Crystal, Symmetry, System, Functional, Result
Al₂SiSe, I4̄2d, "As_Si, 1 of 8 replaced", r2SCAN, cell length a 5.714 Å; cell length c 11.44 Å; avg. dopant–NN distance (4 neighbors) 2.472 Å; volume change per atom -0.446 %
ordered MoS₀.₂₅SeTe₀.₇₅, Cm, -, r2SCAN+rVV10, cell length a 27.54 Å; lattice parameter b 3.372 Å; cell length c 5.833 Å
KInH, R3̄m, "Ba_K, 1 of 8 replaced", r2SCAN, cell length a 5.155 Å; avg. dopant–NN distance (4 neighbors) 2.841 Å; volume change per atom 1.109 %
hexagonal Pd₂Ge, P6̄2m, "Ag_Pd (11-fold site), 16.7% Ag doping", r2SCAN, cell length a 6.842 Å; cell length c 3.400 Å; avg. dopant–NN distance (11 neighbors) 2.824 Å; volume change per atom 2.111 %
Pd₄Ag₅, I4/mmm, -, r2SCAN, cell length a 8.511 Å; cell length c 4.022 Å; ρ 11.00 g/cm³; mean nearest-neighbour distance 2.819 Å; mean bond length at the Ag site for 12-fold coordination 2.843 Å
ordered CdSe₀.₅Te₀.₅, Cm, "I_Se (site 4 of 4), 1 of 8 replaced", r2SCAN, cell length a 30.56 Å; lattice parameter b 4.547 Å; cell length c 7.855 Å; avg. dopant–NN distance (4 neighbors) 3.076 Å; volume change per atom 3.033 %
Sr₂CaPt₄Ga₃, C222, "Co_Pt (site 3 of 3), 1 of 12 replaced", PBEsol, cell length a 5.992 Å; lattice parameter b 5.986 Å; cell length c 11.30 Å; avg. dopant–NN distance (5 neighbors) 2.555 Å; volume change per atom -1.017 %
LiBa₂ReN₄, P2₁/m, "Rb_Ba (4-fold site), 1 of 8 replaced", r2SCAN, cell length a 6.568 Å; lattice parameter b 6.015 Å; cell length c 7.493 Å; avg. dopant–NN distance (4 neighbors) 2.904 Å; volume change per atom 0.677 %